1. α-cristobalite SiO2(101) with 4.9 single silanols per nm², reaction O-SiPh(OMe)2* + H2O + H2O → O-SiPh(OH)(OMe)* + MeOH + H2O (co-reactant's ligand exchange; following O-H* + SiPh(OMe)3 → O-SiPh(OMe)2* + MeOH; the grafted Si is bonded to one O of the surface), 1.63 nm² cell: transition-state theory on HSE06-D3(BJ)//r2SCAN+rVV10 (remark: r2SCAN+rVV10 missed its lab check on barriers; a higher saddle may lie on the way; the products lie above the transition state) log10 k (s⁻¹) for barrier crossing from the adsorbed state, 100 °C -6.5, log10 k (s⁻¹) for barrier crossing from the adsorbed state, 200 °C -2.8, log10 k (s⁻¹) for barrier crossing from the adsorbed state, 300 °C -0.3, log10 k (s⁻¹) for barrier crossing from the adsorbed state, 400 °C 1.4
2. unpassivated, adsorbate-free Si(001) surface, 2×1, reaction Ge2H6(g) → Ge2H5* + H* (dissociative adsorption) at neighbouring atoms of two dimers in one row (bare Si and bare Si), surface cell area 2.36 nm²: transition-state theory on rev-vdW-DF2//r2SCAN+rVV10 (remark: r2SCAN+rVV10 missed its lab check on barriers) log10 k (s⁻¹) for barrier crossing from the adsorbed state, 800 °C 11.1, log10 k (s⁻¹) for barrier crossing from the adsorbed state, 1000 °C 11.2
3. otherwise hydrogen-terminated Si(110) surface, reaction GeH4(g) → GeH3* + H* (dissociative adsorption; GeH3 goes to the Si atom and H to the Ge atom) at two bonded surface atoms (bare Si and bare Ge), surface cell area 1.25 nm²: transition-state theory on HSE06-D3(BJ)//r2SCAN+rVV10 with a ωB97M-V cluster correction (remark: r2SCAN+rVV10 missed its lab check on barriers; a lower path may exist; one fragment hasn't reached its own site) log10 k (s⁻¹) for barrier crossing from the adsorbed state, 800 °C 9.4, log10 k (s⁻¹) for barrier crossing from the adsorbed state, 1000 °C 9.9